Simulation summary

We ran scalar-relativistic CCSD(T) on an isolated neutral Ar–Br atom pair (state: lowest found, energy reference: free atoms) (remark: not checked against measurements) and found that its potential energy of interaction with the atoms 1.5 Å apart is 19.09 eV, its potential energy of interaction with the atoms 1.6 Å apart is 13.87 eV, its potential energy of interaction with the atoms 1.8 Å apart is 7.095 eV, its potential energy of interaction with the atoms 2 Å apart is 3.553 eV, its potential energy of interaction with the atoms 2.2 Å apart is 1.736 eV and its potential energy of interaction with the atoms 2.4 Å apart is 0.822 eV.
We ran scalar-relativistic LDA on an isolated neutral Cr–Ge atom pair (state: lowest found, energy reference: free atoms) (remark: not checked against measurements) and found that its potential energy of interaction with the atoms 0.6 Å apart is 674.7 eV, its potential energy of interaction with the atoms 0.7 Å apart is 400.1 eV, its potential energy of interaction with the atoms 0.8 Å apart is 248.2 eV, its potential energy of interaction with the atoms 0.9 Å apart is 154.8 eV, its potential energy of interaction with the atoms 1 Å apart is 96.59 eV and its potential energy of interaction with the atoms 1.1 Å apart is 60.52 eV.
We ran scalar-relativistic Hartree-Fock on an isolated neutral Cd–W atom pair (state: lowest found, energy reference: free atoms) (remark: not checked against measurements; lacks spin-orbit coupling, which matters here) and found that its potential energy of interaction with the atoms 1.1 Å apart is 171.6 eV, its potential energy of interaction with the atoms 1.2 Å apart is 113.3 eV, its potential energy of interaction with the atoms 1.3 Å apart is 76.58 eV, its potential energy of interaction with the atoms 1.4 Å apart is 52.63 eV, its potential energy of interaction with the atoms 1.5 Å apart is 36.43 eV and its potential energy of interaction with the atoms 1.6 Å apart is 25.62 eV.
We ran scalar-relativistic CCSD(T) on an isolated neutral Na–Au atom pair (state: lowest found, energy reference: free atoms) (remark: not checked against measurements; less sure, as one determinant describes the pair poorly) and found that its potential energy of interaction with the atoms 1.3 Å apart is 28.65 eV.
When an isolated neutral Lu–Tl atom pair (state: lowest found, energy reference: free atoms) is calculated with scalar-relativistic r2SCAN (remark: not checked against measurements; lacks spin-orbit coupling, which matters here), the potential energy of interaction with the atoms 1.2 Å apart is 131.9 eV, the potential energy of interaction with the atoms 1.3 Å apart is 87.31 eV, the potential energy of interaction with the atoms 1.4 Å apart is 58.49 eV, the potential energy of interaction with the atoms 1.5 Å apart is 39.53 eV, the potential energy of interaction with the atoms 1.6 Å apart is 26.65 eV and the potential energy of interaction with the atoms 1.8 Å apart is 11.89 eV.
When an isolated neutral Ti–Rb atom pair (state: lowest found, energy reference: free atoms) is calculated with scalar-relativistic CCSD(T) (remark: not checked against measurements), the potential energy of interaction with the atoms 0.4 Å apart is 2722.6 eV, the potential energy of interaction with the atoms 0.45 Å apart is 1921.2 eV, the potential energy of interaction with the atoms 0.5 Å apart is 1402.8 eV, the potential energy of interaction with the atoms 0.6 Å apart is 814.3 eV, the potential energy of interaction with the atoms 0.7 Å apart is 503.9 eV and the potential energy of interaction with the atoms 0.8 Å apart is 319.3 eV.
We ran scalar-relativistic CCSD(T) on an isolated neutral Si–Tc atom pair (state: lowest found, energy reference: free atoms) (remark: not checked against measurements) and found that its potential energy of interaction with the atoms 0.2 Å apart is 10938.4 eV, its potential energy of interaction with the atoms 0.25 Å apart is 6699.2 eV, its potential energy of interaction with the atoms 0.3 Å apart is 4384.1 eV, its potential energy of interaction with the atoms 0.35 Å apart is 3041.3 eV, its potential energy of interaction with the atoms 0.4 Å apart is 2188.4 eV and its potential energy of interaction with the atoms 0.45 Å apart is 1571.4 eV.
When an isolated neutral Ti–Sb atom pair (state: lowest found, energy reference: free atoms) is calculated with scalar-relativistic CCSD(T) (remark: not checked against measurements), the potential energy of interaction with the atoms 0.25 Å apart is 11429.7 eV, the potential energy of interaction with the atoms 0.3 Å apart is 7379.8 eV, the potential energy of interaction with the atoms 0.35 Å apart is 4974.4 eV, the potential energy of interaction with the atoms 0.4 Å apart is 3490.0 eV, the potential energy of interaction with the atoms 0.5 Å apart is 1889.4 eV and the potential energy of interaction with the atoms 0.6 Å apart is 1053.4 eV.
When an isolated neutral P–Lu atom pair (state: lowest found, energy reference: free atoms) is calculated with scalar-relativistic Hartree-Fock (remark: not checked against measurements), the potential energy of interaction with the atoms 2 Å apart is 0.615 eV and the potential energy of interaction with the atoms 2.2 Å apart is -0.683 eV.
When an isolated neutral La–Ta atom pair (state: lowest found, energy reference: free atoms) is calculated with scalar-relativistic r2SCAN (remark: not checked against measurements; r2SCAN's free La atom has a configuration that isn't the lowest in CCSD(T); lacks spin-orbit coupling, which matters here), the potential energy of interaction with the atoms 1.8 Å apart is 4.308 eV, the potential energy of interaction with the atoms 2 Å apart is -0.898 eV and the potential energy of interaction with the atoms 2.2 Å apart is -2.913 eV.
We ran scalar-relativistic CCSD(T) on an isolated neutral Zr–Te atom pair (state: lowest found, energy reference: free atoms) (remark: not checked against measurements) and found that its potential energy of interaction with the atoms 1.6 Å apart is 24.52 eV, its potential energy of interaction with the atoms 1.8 Å apart is 8.527 eV, its potential energy of interaction with the atoms 2 Å apart is 0.752 eV, its potential energy of interaction with the atoms 2.2 Å apart is -2.697 eV and its potential energy of interaction with the atoms 2.4 Å apart is -3.838 eV.
When an isolated neutral C–Sr atom pair (state: lowest found, energy reference: free atoms) is calculated with scalar-relativistic PBE0 (remark: not checked against measurements), the potential energy of interaction with the atoms 0.125 Å apart is 10661.2 eV, the potential energy of interaction with the atoms 0.15 Å apart is 7687.3 eV, the potential energy of interaction with the atoms 0.2 Å apart is 4457.3 eV, the potential energy of interaction with the atoms 0.25 Å apart is 2886.5 eV, the potential energy of interaction with the atoms 0.3 Å apart is 1959.9 eV and the potential energy of interaction with the atoms 0.35 Å apart is 1350.0 eV.
When an isolated pair of neutral He and Lu atoms (lowest electronic state found, relative to the separate atoms) is calculated with scalar-relativistic LDA (remark: not checked against measurements), the potential energy of interaction with the atoms 0.8 Å apart is 50.80 eV, the potential energy of interaction with the atoms 0.9 Å apart is 32.95 eV, the potential energy of interaction with the atoms 1 Å apart is 21.66 eV, the potential energy of interaction with the atoms 1.1 Å apart is 14.24 eV, the potential energy of interaction with the atoms 1.2 Å apart is 9.307 eV and the potential energy of interaction with the atoms 1.3 Å apart is 6.032 eV.
We ran scalar-relativistic r2SCAN on an isolated neutral B–Nb atom pair (state: lowest found, energy reference: free atoms) (remark: not checked against measurements) and found that its potential energy of interaction with the atoms 0.9 Å apart is 57.18 eV, its potential energy of interaction with the atoms 1 Å apart is 34.09 eV, its potential energy of interaction with the atoms 1.1 Å apart is 19.55 eV, its potential energy of interaction with the atoms 1.2 Å apart is 10.75 eV, its potential energy of interaction with the atoms 1.3 Å apart is 5.314 eV and its potential energy of interaction with the atoms 1.4 Å apart is 1.868 eV.
When an isolated neutral Al–Sn atom pair (state: lowest found, energy reference: free atoms) is calculated with scalar-relativistic Hartree-Fock (remark: not checked against measurements; the basis may hold a barely bound electron too tightly), the potential energy of interaction with the atoms 0.4 Å apart is 2322.9 eV.
We ran scalar-relativistic ωB97M-V on an isolated neutral Ne–Se atom pair (state: lowest found, energy reference: free atoms) (remark: not checked against measurements) and found that its potential energy of interaction with the atoms 1 Å apart is 51.90 eV, its potential energy of interaction with the atoms 1.1 Å apart is 32.15 eV, its potential energy of interaction with the atoms 1.2 Å apart is 20.40 eV, its potential energy of interaction with the atoms 1.3 Å apart is 13.26 eV, its potential energy of interaction with the atoms 1.4 Å apart is 8.837 eV and its potential energy of interaction with the atoms 1.5 Å apart is 6.059 eV.
We ran scalar-relativistic ωB97M-V on an isolated neutral Na–Pd atom pair (state: lowest found, energy reference: free atoms) (remark: not checked against measurements) and found that its potential energy of interaction with the atoms 1.8 Å apart is 2.043 eV, its potential energy of interaction with the atoms 2 Å apart is 0.381 eV and its potential energy of interaction with the atoms 2.2 Å apart is -0.400 eV.
When an isolated neutral Cd–I atom pair (state: lowest found, energy reference: free atoms) is calculated with scalar-relativistic LDA (remark: not checked against measurements), the potential energy of interaction with the atoms 1.4 Å apart is 49.56 eV, the potential energy of interaction with the atoms 1.5 Å apart is 32.41 eV, the potential energy of interaction with the atoms 1.6 Å apart is 21.04 eV, the potential energy of interaction with the atoms 1.8 Å apart is 8.195 eV, the potential energy of interaction with the atoms 2 Å apart is 2.291 eV and the potential energy of interaction with the atoms 2.2 Å apart is -0.336 eV.
When an isolated neutral N–V atom pair (state: lowest found, energy reference: free atoms) is calculated with scalar-relativistic PBE0 (remark: not checked against measurements), the potential energy of interaction with the atoms 1.4 Å apart is -3.950 eV.
When an isolated pair of neutral N and Rh atoms (lowest electronic state found, relative to the separate atoms) is calculated with scalar-relativistic ωB97M-V (remark: not checked against measurements), the potential energy of interaction with the atoms 1 Å apart is 28.85 eV, the potential energy of interaction with the atoms 1.1 Å apart is 13.92 eV, the potential energy of interaction with the atoms 1.2 Å apart is 5.431 eV, the potential energy of interaction with the atoms 1.3 Å apart is 0.734 eV, the potential energy of interaction with the atoms 1.4 Å apart is -1.721 eV and the potential energy of interaction with the atoms 1.5 Å apart is -2.971 eV.
When an isolated pair of neutral Se and Ru atoms (lowest electronic state found, relative to the separate atoms) is calculated with scalar-relativistic LDA (remark: not checked against measurements), the potential energy of interaction with the atoms 1.3 Å apart is 36.41 eV, the potential energy of interaction with the atoms 1.4 Å apart is 20.34 eV, the potential energy of interaction with the atoms 1.5 Å apart is 10.22 eV, the potential energy of interaction with the atoms 1.6 Å apart is 3.874 eV, the potential energy of interaction with the atoms 1.8 Å apart is -2.307 eV and the potential energy of interaction with the atoms 2 Å apart is -4.646 eV.
When an isolated neutral He–Pt atom pair (state: lowest found, energy reference: free atoms) is calculated with scalar-relativistic CCSD(T) (remark: not checked against measurements; lacks spin-orbit coupling, which matters here), the potential energy of interaction with the atoms 0.6 Å apart is 140.0 eV, the potential energy of interaction with the atoms 0.7 Å apart is 79.72 eV, the potential energy of interaction with the atoms 0.8 Å apart is 46.30 eV, the potential energy of interaction with the atoms 0.9 Å apart is 26.92 eV, the potential energy of interaction with the atoms 1 Å apart is 15.46 eV and the potential energy of interaction with the atoms 1.1 Å apart is 8.703 eV.
We ran scalar-relativistic PBE0 on an isolated pair of neutral Ar and Se atoms (lowest electronic state found, relative to the separate atoms) (remark: not checked against measurements) and found that its potential energy of interaction with the atoms 0.2 Å apart is 11284.3 eV, its potential energy of interaction with the atoms 0.25 Å apart is 6903.8 eV, its potential energy of interaction with the atoms 0.3 Å apart is 4478.7 eV, its potential energy of interaction with the atoms 0.35 Å apart is 3071.0 eV, its potential energy of interaction with the atoms 0.4 Å apart is 2208.2 eV and its potential energy of interaction with the atoms 0.45 Å apart is 1625.1 eV.
When an isolated pair of neutral S and Ru atoms (lowest electronic state found, relative to the separate atoms) is calculated with scalar-relativistic MP2 (remark: not checked against measurements), the potential energy of interaction with the atoms 1.4 Å apart is 9.828 eV, the potential energy of interaction with the atoms 1.5 Å apart is 3.670 eV, the potential energy of interaction with the atoms 1.6 Å apart is -0.056 eV, the potential energy of interaction with the atoms 1.8 Å apart is -3.229 eV and the potential energy of interaction with the atoms 2 Å apart is -4.127 eV.